Calculated properties

PBEsol predicts that Cd2HgS2Se (Imm2) has an atomic volume of 26 Å3/atom.
N12 gives a neutral Sn-on-Te antisite defect (SnTe) (site 3 of 4) in Sn2GeSeTe2 (P3m1) (pure-element reservoirs, 48-atom supercell) (remark: doubtful: it includes the strain energy of another functional's geometry) a formation enthalpy of 1.5 eV.
HISS predicts that NbMoAs2 (Pc) has an atomic volume of 16 Å3/atom.
LDA predicts that LiCu4Zn4 (I4/mmm) has a mean density of states in a window of roughly ±0.4 eV centred on E_F of 0.268 states/eV per atom.
r²SCAN predicts that Al incorporated on the Zn sublattice (AlZn) in Cr4ZnC2P (P-6m2) (1 of 4 replaced) (remark: doubtful) has a mean density of states in a window of roughly ±0.4 eV centred on E_F of 0.629 states/eV per atom, a degree of spin polarisation around E_F of 33.94 %, a net μ_spin per cell of 12.83 Bohr magnetons and a largest atomic spin magnetic moment of 1.965 Bohr magnetons.
HSE06 gives Nb8Cu (Fmmm) a mean density of states in a window of roughly ±0.4 eV centred on E_F of 0.854 states/eV per atom.
PET-OMat-S (machine-learned potential) gives Mg substituting for Ag in Au2Ag (Fddd) (1 in 8) a substitution energy E_sub of -1.4 eV.
HSE06 gives the ordered Ga0.25Al0.75P0.75As0.25 (11-20) surface (P3m1) (3.9 Å thin film) a surface energy of 0.7 J/m².